La2NiSb4 in P-4m2 by r2SCAN+rVV10 -> reflectivity (450 nm) 36 %, reflectivity (550 nm) 36 %, reflectivity (633 nm) 51 %, reflectivity (650 nm) 54 %
Rb2CmNb2O7 in Cmcm by r2SCAN -> computed bandgap 0.00 eV
Ca2NiPd4As3 in P-4m2 by r2SCAN -> partial DOS of Ca 3d states at EF per eV and Ca atom 0.28, partial DOS of Ni 3d states at EF per eV and Ni atom 1.47, partial DOS of Pd 4d states at EF per eV and Pd atom 0.40, partial DOS of As 4s states at EF per eV and As atom 0.043, partial DOS of As 4p states at EF per eV and As atom 0.53
Tm5Ru2O12 in C2/m by r2SCAN -> effective hole mass along the crystallographic c axis 12 mₑ, b-axis hole effective mass 16 mₑ
LaCoNi2Ga4 in R-3m by r2SCAN -> absolute value of the nuclear quadrupole coupling constant of cobalt 4.38 MHz, max. NQR freq. (Co) 0.925 MHz, nickel electric field gradient (Vzz) -0.32 ×10²¹ V/m², electric field gradient asymmetry η at the nickel nucleus 0.35, absolute value of the nuclear quadrupole coupling constant of nickel 1.26 MHz, max. NQR freq. (Ni) 0.644 MHz
Nb7Fe6B8 in P6/m by r2SCAN -> largest local spin moment inside an integration sphere 1.83 μB
Tl3Mg2CdF9 in P-3m1 by r2SCAN -> in-plane electron effective mass m*ab 0.57 mₑ, electron effective mass along c 0.55 mₑ
Y3PbC in Pm-3m by r2SCAN -> partial DOS of Y 4d states at EF per eV and Y atom 0.68, partial DOS of Pb 6s states at EF per eV and Pb atom 0.013, partial DOS of Pb 6p states at EF per eV and Pb atom 0.037, partial DOS of C 2p states at EF per eV and C atom 0.060
Na2Au2Zn in Immm by r2SCAN -> reflectivity (450 nm) 59 %, reflectivity (550 nm) 60 %, reflectivity (633 nm) 70 %, reflectivity (650 nm) 72 %
MgCuAu4Al2 in R-3m by r2SCAN -> partial DOS of Cu 3d states at EF per eV and Cu atom 0.094, partial DOS of Au 5d states at EF per eV and Au atom 0.068, partial DOS of Al 3p states at EF per eV and Al atom 0.35
Mg14MnVO16 in Pmmm by HSE06 -> magnitude of the largest Mn magnetic moment within atomic spheres 4.15 μB, magnitude of the largest V magnetic moment within atomic spheres 2.17 μB
LaEuRu4Si4 in P4/mmm by r2SCAN -> Eu 4f electron count per atom (filled states) 6.7, Eu 4f-band center vs. EF (occupied states) -0.35 eV, Ru 4d electron count per atom (filled states) 7.5, Ru 4d-band center vs. EF (occupied states) -2.43 eV, Si 3p electron count per atom (filled states) 2.7, Si 3p-band center vs. EF (occupied states) -3.34 eV
La3Au4Al4 in Immm by r2SCAN -> volume-normalized absorption cross section of a small nanosphere in water (400–700 nm) 25 μm²/μm³, volume-normalized absorption cross section of a small nanosphere in water (700–1350 nm) 6.9 μm²/μm³
La2ZnNiO6 in R-3 by r2SCAN+U -> volume per atom 11.5 Å^3/atom
Mg2Te3O8 in C2/c by r2SCAN -> mh* along [10−1] 0.82 mₑ, b-axis hole effective mass 3.4 mₑ, hole effective mass at 5° from [101] 4.5 mₑ
Ca3YSe4 in Cmmm by r2SCAN+rVV10 -> ⟨q_Bader⟩(Ca) 1.45 e, ⟨q_Bader⟩(Y) 1.82 e, ⟨q_Bader⟩(Se) -1.54 e
Ba4PtAg3 in Pmm2 by r2SCAN -> hyperbolic bandwidth 0.00 eV, mean ε2 over 800–2500 nm (interband only, no Drude term) 16
Ca2Zn5Al3 in Ibam by r2SCAN -> wavelength of the reflectance dip 440 nm, dip reflectance 49 %
Ti2V4Au3C3 in C2/c by r2SCAN -> DOS at the Fermi level 0.61 per eV per atom
HfPd7P2 in I4/mmm by r2SCAN -> reflectivity (450 nm) 55 %, reflectivity (550 nm) 54 %, reflectivity (633 nm) 55 %, reflectivity (650 nm) 55 %
Ca3Au4Sn2 in C2/m by r2SCAN -> interband contribution to ε2 at 0.5 eV 52, interband contribution to ε2 at 0.75 eV 31, interband contribution to ε2 at 1 eV 26, interband contribution to ε2 at 1.25 eV 25, interband contribution to ε2 at 1.5 eV 19, interband contribution to ε2 at 2 eV 15
K2H2Po in C2/c by r2SCAN+rVV10 -> hole effective mass at 8° from [101] 9.6 mₑ, b-axis hole effective mass 11 mₑ, hole effective mass at 9° from [10−1] 18 mₑ
Cs3AsSe4 in Pnma by r2SCAN+rVV10 -> arsenic electric field gradient (Vzz) 1.41 ×10²¹ V/m², electric field gradient asymmetry η at the arsenic nucleus 0.61, absolute value of the nuclear quadrupole coupling constant of arsenic 10.6 MHz, max. NQR freq. (As) 5.63 MHz
Y2CuS4 in P2_1/c by r2SCAN -> avg. Bader vol. (Y) 14.6 Å³, avg. Bader vol. (Cu) 12.7 Å³, avg. Bader vol. (S) 24.2 Å³
HoCoGa5 in P4/mmm by r2SCAN -> volume per atom 16.7 Å^3/atom
LaSc2Au3 in P4/mmm by r2SCAN -> volume per atom 21.5 Å^3/atom
C15H15CuN2O6P in P-1 by r2SCAN+rVV10 -> ⟨q_Bader⟩(N) -1.32 e, ⟨q_Bader⟩(H) 0.20 e, ⟨q_Bader⟩(Cu) 1.22 e, ⟨q_Bader⟩(C) 0.20 e, ⟨q_Bader⟩(P) 3.66 e, ⟨q_Bader⟩(O) -1.38 e
PuPdPt2 in P4/mmm by r2SCAN -> DOS at the Fermi level 0.65 per eV per atom
C19H14N2O3 in P-1 by r2SCAN+rVV10 -> me* at 28° from the (100) plane normal 7.9 mₑ, electron effective mass at 12° from [1−10] 13 mₑ, electron effective mass me* at 14° from the (001) normal 18 mₑ
InGa3N4 in Cm by r2SCAN shifted to the HSE06 gap -> long-wavelength index of refraction 2.33, ε_inf 5.41, n(589 nm) 2.50, long-wavelength Δn 0.041, birefringence at 589 nm 0.037, photon energy at which the direct absorption coefficient reaches 1 μm⁻¹ 2.27 eV
Y3Mg3IrPtCu in P-6 by r2SCAN -> (ρλ)_max (worst transport axis) 30.0 ×10⁻¹⁶ Ω m²
Ti6RuAs2 in P-62m by r2SCAN -> volume per atom 16.0 Å^3/atom